Simulation summary

| Crystal | Case | Method | Remark | Result |
|---|---|---|---|---|
| amorphous InGaZnO4 | In atom (bonded to 5 O; 3.67 Å from the defect) at an O vacancy holding one H (charge -1; as H on metal; the missing O was bonded to 2 Ga and 1 Zn; nearest metals Zn at 1.6 Å, Ga at 1.8 Å, Ga at 1.9 Å, Zn at 3.2 Å and In at 3.3 Å) | LAK on r2SCAN geometries | such values missed their lab check, which had only other elements; a learned potential made the glass; it may ionize in a larger cell; metals trap two of the electrons, and in HSE06 such forms are almost never as stable as charge +1 | C_Q(¹¹⁵In) 192 MHz |
| amorphous In-Ga-Zn oxide (In:Ga:Zn = 1:1:2) | O atom (bonded to 2 Ga and 1 Zn; 3.65 Å from the defect) at interstitial H (charge -1; as a hydroxyl; nearest metals Zn at 2.3 Å, Zn at 2.3 Å, Ga at 2.5 Å, Ga at 2.8 Å and In at 3.0 Å) | LAK on r2SCAN geometries | such values missed their lab check; a learned potential made the glass; metals trap two of the electrons, and in HSE06 such forms are almost never as stable as charge +1; the sign means little, as η is near 1 | ¹⁷O C_Q 4.90 MHz |